{"compound": "AlSb", "space_group": "F-43m", "system": "Hf on Al's site, charge +1", "method": "DFT (PBEsol)", "Hf–Sb distance to the 4 nearest Sb neighbors [Å]": 2.77, "Hf–Sb stretching force constant for the 4 nearest Sb neighbors [eV/Å²]": 7.1}